Calculated properties

LDA run on BaSbO₃ [P1̄, #2] (remark: doubtful) finished: effective mass of electrons = 0.28 m₀
SCAN+rVV10 run on Hg₂I₄BrCl [P1, #1] finished: effective mass of electrons = 0.68 m₀